{"formula": "Ru(11-28) surface", "sg": "P6_3/mmc, hexagonal", "case": "unreconstructed, vicinal to (0001)", "xc": "PBEsol", "remark": "not checked against measurements", "surface energy [J/m²]": 3.56}
{"formula": "gas-phase reaction LaCp3(OH2) → LaCp3 + H2O", "xc": "CCSD(T)//PBE0-D3(BJ)", "remark": "not checked against measurements", "bond dissociation enthalpy (BDE) at 298 K [kJ/mol]": 54.9}
{"formula": "GeCl4 + AlH(CH3)2 → GeHCl3 + Al(CH3)2Cl (gas-phase ligand exchange)", "xc": "r2SCAN-D4//ωB97X-D3(BJ)", "remark": "not checked against measurements", "reaction enthalpy ΔHr (298 K) [kJ/mol]": -115.6}
{"formula": "amorphous In-Ga-Zn oxide (In:Ga:Zn = 3:1:2)", "case": "O atom (bonded to 3 In and 1 Zn at 2.04 to 2.19 Å), defect-free, quenched sample 7", "xc": "r2SCAN with semicore states", "remark": "such values missed their lab check; a learned potential made the glass", "¹⁷O quadrupolar coupling constant C_Q [MHz]": -1.58}
{"formula": "splitting of surface-bound N2H4 into 2 surface-bound NH2 fragments on the (111) face of iridium already carrying 3.9 NH per square nanometer", "case": "1.03 nm² cell", "xc": "optB88-vdW//rev-vdW-DF2", "remark": "the same calculation in rev-vdW-DF2 missed its lab check on clean surfaces' barriers; the layer has a lower arrangement that the search missed; the search may have missed a lower arrangement of the layer", "activation energy (Ea) relative to the adsorbed reactant state [eV]": 0.40, "reverse activation barrier from the separately adsorbed products [eV]": 1.18, "transition-state energy relative to that on the clean surface, both referenced to the gas phase [eV]": 0.64}
{"formula": "decomposition of SiH2Cl2* into SiHCl2* and H* over Si-terminated C54 TiSi2(111) with N(CH3)2 preadsorbed at 3.7 × 10¹⁴ cm⁻²", "case": "1.36 nm² cell", "xc": "harmonic transition-state theory on r2SCAN+rVV10//rev-vdW-DF2", "remark": "the same calculation in rev-vdW-DF2 missed its lab check on clean surfaces' barriers; an adsorbed state may be short-lived; it may split as it lands; the layer rearranges into a higher form than its reference, and a lower one may exist", "log10 of the rate constant of the forward reaction in s⁻¹ at 200 °C": 7.7, "log10 of the rate constant of the forward reaction in s⁻¹ at 300 °C": 8.4, "log10 of the rate constant of the forward reaction in s⁻¹ at 400 °C": 8.9}
{"formula": "NbAl3", "sg": "I4/mmm, tetragonal", "case": "interstitial O, most stable site, O next to 5 Al and 1 Nb", "xc": "r²SCAN", "remark": "rough, from a coarse k-mesh", "V_rel [Å3]": 6.1}
{"formula": "hydroxylated m-HfO2(-111) with 2.3 terminal OH, 2.3 bridging OH and 2.3 H2O per nm²", "case": "C atom (in C2H3O2; bonded to 2 O and C) of reacted acetic acid (split into C2H3O2 (on Hf) and H (on O)), coverage 0.76 per nm²", "xc": "r2SCAN ΔSCF on r2SCAN+rVV10 geometries", "remark": "not checked against measurements; other products may be lower", "initial-state contribution to the C 1s core-level shift relative to C bonded to 2 O and C in gas-phase AcOH [eV]": 0.07}